DFT results

We ran r2SCAN on Ga at the Σ5 symmetric tilt grain boundary with [001] tilt axis and (210) GB plane in bcc Mo (Mo substitutional site, 2.4 Å off the boundary plane, 1 solute/0.89 nm²) (remark: this method missed its lab check) and found that its segregation energy relative to a substitutional site in bulk Mo (negative = favorable segregation) is -0.34 eV.